At the r²SCAN level, Ti substituting for Sc at the coincidence interface of Al3Sc(111) with N-terminated wurtzite AlN(000-1) (most stable site, one solute atom per 1.16 nm², matched at 4:13 surface cells, rotated by 13.9°, AlN strained by 3.2% and 3.2%) (remark: an idealized interface, with no sites tried inside the AlN) shows a nearest Al neighbour distance from the Ti solute of 2.78 Å, a nearest Sc neighbour distance from the Ti solute of 3.71 Å, a Q_Bader(Ti solute) of 0.97 e, a local magnetic moment of the Ti solute from Hirshfeld analysis of 0.00 Bohr magnetons and a Voronoi volume V_V of solute Ti of 17.7 Å^3.